Simulation summary

- monoclinic HfO<sub>2</sub> [P2<sub>1</sub>/c], Zr–Y defect pair (Zr<sub>Hf</sub>–Y<sub>Hf</sub>), charge state 0, total spin 1/2, approximate point group C1: HSE06 net spin on all the Hf atoms -0.03 electrons, net spin on all the O atoms 1.04 electrons, net spin on all the Y atoms 0.00 electrons, net spin on all the Zr atoms 0.00 electrons